Computed values

formula, space group, case, method, computed max. energy gap near EF [eV], computed energy gap between occupied and unoccupied states [eV], total magnetic moment per cell [μ_B], highest spin magnetic moment among all atomic sites [μ_B]
CaMg3O4, Pmmm, "N substituting for O (site 2 of 3), 1 in 16", hybrid DFT (HSE06), 2.783, 2.405, 1, 0.700